Ag2AlF5 (No. 71), (100) slab, film thickness 9.2 Å by HSE06 => surface energy 0.47 J/m²
silver astatide (AgAt) (No. 216), (110) slab, film thickness 7.0 Å by GGA-PBEsol => calculated band gap 1.42 eV
Pd4Zn2SnGe (No. 123), neutral Pd vacancy (V_Pd), 32-atom cell, chemical potentials of the pure elements by vdW-DF2 (remark: doubtful: it includes the strain energy of another functional's geometry) => formation energy -0.26 eV
half-Heusler TiPtGe (F-43m), Nb substituting for Ti, 1 in 8 by LDA => substitution energy 1.64 eV
monoclinic gallium(III) sulfide (No. 9), Te-for-Ga substitution (Te_Ga) (site 1 of 2), 1/24 substitution by GGA-PBEsol => net spin moment of the cell 1 μB, largest spin moment on one atom 0.222 μB
Cu2ZnSiS4 (Pmn21), Cd substituting for Si, 1 in 4 by r²SCAN => substitution energy 1.68 eV
Cs2Po5 (C2/m) by GGA-PBEsol (remark: without LO-TO splitting) => highest zone-center phonon frequency 88 cm⁻¹
Sc2CrH6 (Fm-3m), (111) surface, 3.7 Å film by HISS => calculated band gap 1.65 eV
Zr6Fe3Al8Ni (No. 2), distant dopant pair by GGA-PBEsol (remark: not the ground state) => density of states within about 0.4 eV of the Fermi level 0.874 states/eV per atom
LaIrCoSi2 (No. 119), Ni-for-Co substitution (Ni_Co), 1/5 substitution by PET-OMat-S (machine-learned potential) => substitution energy 0.10 eV
LaZnSbS (No. 166), Ca-for-La substitution (Ca_La), 1/8 substitution by r²SCAN+SOC => calculated gap between filled and empty levels 0.000 eV
TiTa2Si2 (P4/mbm), Al substituting for Si, 1 in 12 by HSE06 => substitution energy 0.95 eV